We ran DFT (r2SCAN) on MgTi4N5 (space group Immm) and found that its negative of the reaction energy with solid Cu is 0.00 eV per Cu atom and its weight gain in the first step of copper uptake is 0.0 %.

When Ti8ON7 (space group Fm-3m) is calculated with DFT (r2SCAN), the negative of the reaction energy with solid Cu is 0.00 eV per Cu atom and the weight gain in the first step of copper uptake is 0.0 %.

We ran DFT (r2SCAN) on Y4GaN3 (space group P6_3/mmc) (remark: the crystal is unstable) and found that its negative of the reaction energy with solid Cu is 0.87 eV per Cu atom.

When LaTiN2 (space group Pmmn) is calculated with DFT (r2SCAN), the negative of the reaction energy with solid Cu is 0.00 eV per Cu atom and the weight gain in the first step of copper uptake is 0.0 %.